We ran r²SCAN on Rh7Ni2 (space group P-31m) and found that its enthalpy of formation is 0.04 eV atom⁻¹.

When Sn3Ge3Se2S2Te2 (space group Cm) is calculated with r²SCAN (remark: doubtful: it includes the strain energy of another functional's geometry), the enthalpy of formation is -0.21 eV atom⁻¹.

When BaHOBr (space group Pnma) is calculated with GGA-PBEsol, the enthalpy of formation is -2.11 eV atom⁻¹.

We ran MACE-MPA-0 (machine-learned potential) on Li4SnO4 (space group Cmcm) and found that its enthalpy of formation is -1.97 eV atom⁻¹.

We ran r²SCAN on HfTiIr2Ni4Ge4 (space group I4mm) and found that its enthalpy of formation is -0.37 eV atom⁻¹.

We ran LDA on BaAl2B2O7 (space group R32) (remark: doubtful: it includes the strain energy of another functional's geometry) and found that its enthalpy of formation is -3.14 eV atom⁻¹.

When a freestanding sheet of InSbTe3 (space group P2/m) (1-layer) is calculated with LDA (remark: doubtful: it includes the strain energy of another functional's geometry), the enthalpy of formation is -0.11 eV atom⁻¹.

When ordered IrIn0.5Ga0.5 (space group P4/mmm) is calculated with r²SCAN, the enthalpy of formation is -0.30 eV atom⁻¹.

When PtAu (space group P6_3/mmc) is calculated with LDA (remark: doubtful: it includes the strain energy of another functional's geometry), the enthalpy of formation is 0.07 eV atom⁻¹.

When Pt2Co5Al7 (space group P2/m) is calculated with TPSS (remark: doubtful: it includes the strain energy of another functional's geometry), the enthalpy of formation is -0.70 eV atom⁻¹.

We ran r²SCAN on BaMg2P2O8 (space group P-3) and found that its enthalpy of formation is -3.00 eV atom⁻¹.

When Ca2Ag3AuGe2S8 (space group P2) is calculated with SCAN+rVV10 (remark: doubtful: it includes the strain energy of another functional's geometry), the enthalpy of formation is -0.82 eV atom⁻¹.

When In2ScAg2Pd (space group I4/mmm) is calculated with OFR2 (remark: doubtful: it includes the strain energy of another functional's geometry), the enthalpy of formation is -0.33 eV atom⁻¹.

When NiAu4Zn3 (space group P4/mmm) is calculated with HSE (remark: doubtful: it includes the strain energy of another functional's geometry), the enthalpy of formation is -0.15 eV atom⁻¹.

We ran PET-OMat-S (machine-learned potential) on YScSi (space group I4/mmm) and found that its enthalpy of formation is -0.66 eV atom⁻¹.

We ran MACE-MPA-0 (machine-learned potential) on Hg3Zn2Te5 (space group I-4m2) and found that its enthalpy of formation is -0.30 eV atom⁻¹.

When La8As5S3 (space group R-3m) is calculated with WC, the enthalpy of formation is -1.90 eV atom⁻¹.

When LaRuIrB2 (space group I-4m2) is calculated with r²SCAN, the enthalpy of formation is -0.68 eV atom⁻¹.

When Sc5CuSe6S2 (space group R3m) is calculated with LDA (remark: doubtful: it includes the strain energy of another functional's geometry), the enthalpy of formation is -1.63 eV atom⁻¹.

We ran LDA on HfVO4 (space group Pmc2_1) (remark: doubtful: it includes the strain energy of another functional's geometry) and found that its enthalpy of formation is -3.13 eV atom⁻¹.

When Ti2Ru5Al3 (space group P2/m) is calculated with PET-OMat-S (machine-learned potential), the enthalpy of formation is -0.72 eV atom⁻¹.

When Ti6NO2 (space group P-31m) is calculated with MACE-MPA-0 (machine-learned potential), the enthalpy of formation is -1.71 eV atom⁻¹.

When Pd4Au4Ag (space group I4/mmm) is calculated with mBEEF (remark: doubtful: it includes the strain energy of another functional's geometry), the enthalpy of formation is -0.09 eV atom⁻¹.

When Ni3Sn2Sb (space group Cmcm) is calculated with LDA (remark: doubtful: it includes the strain energy of another functional's geometry), the enthalpy of formation is -0.21 eV atom⁻¹.